Computed values

AgIrF8 (P4212, tetragonal); PBE; net spin moment 0.00 μ_B/atom
ReRuSiP (Pmc21, orthorhombic); r2SCAN; net spin moment 0.00 μ_B/atom
Mn2Be3Si (P63/mmc, hexagonal); r2SCAN; net spin moment 0.71 μ_B/atom
Ir4PbB4 (P42/n, tetragonal); PBE; net spin moment 0.00 μ_B/atom